{"compound": "ThO(CN₂)", "space_group": "P2₁/m, No. 11", "method": "DFT-r2SCAN", "energy above competing phases [meV/atom]": 27}